With r2SCAN+D3(BJ), we obtain for an isolated sheet of massicot (lead(II) oxide) (number of layers: 1) a mean electron mass of 0.41 electron masses.
Calculations on PtPdSc2Sb2 in P-4m2 with PBEsol (remark: doubtful: the gap is so narrow that the bands may be inverted) yield a mean electron mass of 0.83 electron masses.
With revTPSS, we obtain for Cs2TeSe2 in Cmc2_1 a mean electron mass of 0.50 electron masses.
Calculations on Li2Na2B2O5 in P1 with LDA yield a mean electron mass of 0.59 electron masses.
With rev-vdW-DF2, we obtain for a sheet of SnGeSe2 in P21/m (2 layers) a mean electron mass of 0.17 electron masses.
With PBE+D3(BJ), we obtain for an isolated sheet of MoSSe in C2/m (number of layers: 1) a mean electron mass of 0.52 electron masses.
Calculations on ordered Cd0.25Zn0.75S0.5Se0.5 in P3m1 with revPBE yield a mean electron mass of 0.12 electron masses.
Calculations on an isolated sheet of ordered CrI0.5ClBr1.5 with PBE (remark: doubtful) yield a mean electron mass of 4.38 electron masses.
Calculations on Mg3Zn2CdTe6 in P31m with GLLB-SC yield a mean electron mass of 0.14 electron masses.
With PBEsol, we obtain for Al8AsP3Sb4 in R3m a mean electron mass of 0.18 electron masses.
Calculations on an isolated sheet of Sn2HfS6 with PBE yield a mean electron mass of 0.34 electron masses.
Calculations on In2GaAlN4 in Cm with PBEsol yield a mean electron mass of 0.10 electron masses.
Calculations on InAlSc4N6 in C2/m with mBJ yield a mean electron mass of 0.53 electron masses.
With PBE, we obtain for NbSb3O10 in Cm a mean electron mass of 0.48 electron masses.
With LDA, we obtain for ordered LiZnP0.5As0.5 in R3m a mean electron mass of 0.07 electron masses.
With r2SCAN+rVV10, we obtain for ordered PbSe0.375S0.125Te0.5 in R-3m a mean electron mass of 0.15 electron masses.
Calculations on beta-zirconium nitride chloride with LDA yield a mean electron mass of 0.87 electron masses.
With LDA, we obtain for an isolated sheet of 3R-molybdenum disulphide (3-layer-thick film) a mean electron mass of 0.44 electron masses.
With r2SCAN, we obtain for SnGe2SiO8 in C2 a mean electron mass of 0.52 electron masses.
With PBE, we obtain for Ba3MgZn2B3O9F3 in R3 a mean electron mass of 0.49 electron masses.
With PBEsol, we obtain for SnTiSrBaO6 in Pmmm a mean electron mass of 0.40 electron masses.
With r2SCAN, we obtain for BaNb2O6 in P-31m a mean electron mass of 2.64 electron masses.
Calculations on PtNi3Ti4Si4 in P-43m with TASK yield a mean electron mass of 0.89 electron masses.
Calculations on PAsO4 in Pnma with GLLB-SC yield a mean electron mass of 1.28 electron masses.